First-principles data

Task: estimate the GGA-PBEsol result for wurtzite BeO (P63mc) (+3% uniaxial strain along [0001]).
Answer: a-axis lattice constant 2.685 Å, cell parameter along the c axis 4.509 Å, D<sub>calc</sub> 2.951 g/cm^3, avg. NN distance r<sub>NN</sub> 1.649 Å, d<sub>min</sub>(Be–first shell) 1.649 Å and longest Be–neighbour distance in the first coordination sphere 1.692 Å
Experiment gives unstrained BeO (P63mc) a = 2.698 Å and a density of 3.025 g/cm³ (given as specific gravity).